PBEsol run on ZrSiO4 (zirconium(IV) silicate) in Cmmm finished: ε(0) = 27.9 [observed: ZrSiO4 (phase not stated): static permittivity 11.5 (298 K)]
rev-vdW-DF2 run on Tl2ClI in Amm2 finished: volume = 35.5 A^3/atom
r²SCAN+rVV10 run on CrPCl in P3m1 finished: net magnetic moment μ = 0.67 μ_B/atom
PBEsol run on SrBa2SeO6 in R-3 finished: volume = 14.5 A^3/atom
PBEsol run on HgZnSSe in R3m, -1.2% uniaxial strain along [0001] finished: E_strain = 0.954 meV atom⁻¹, uniaxial stress (tension positive) = -0.989 GPa
PBE+D3(BJ) run on NiPS3 (nickel hexathiohypodiphosphate) in C2/m, -1% (001) biaxial strain finished: longest Ni–neighbour distance in the first coordination sphere = 2.398 angstrom, strain component in the direction normal to (001) = 0.427 %
PBEsol run on MoW3S8, nanosheet finished: conduction band minimum below the vacuum level = 3.91 eV
PBE+D3(BJ) run on MoWSe4 in P-6m2, +2.4% (0001) biaxial strain finished: unit-cell edge length a = 3.358 angstrom, cell length c = 12.64 angstrom, density ρ = 8.012 g/cm^3, nearest-neighbor distance averaged over all atoms = 2.548 angstrom, minimum distance from W to its nearest neighbors = 2.551 angstrom, longest W–neighbour distance in the first coordination sphere = 2.551 angstrom
SevenNet-l3i5+D3(BJ) (machine-learned potential) run on BiCuCl4 in C2/m finished: volume = 25.2 A^3/atom
PBE run on VGaTe4 in P2/m finished: DOS within ~0.4 eV of EF = 0.585 states/eV per atom, maximum atom-resolved spin moment = 1.203 Bohr magnetons
PBE run on Al3As2Sb in P3m1 finished: me* = 0.09 m_e
PBE run on CoCs3Br5 in I4/mcm, FM ordering finished: maximum atom-resolved spin moment = 2.351 Bohr magnetons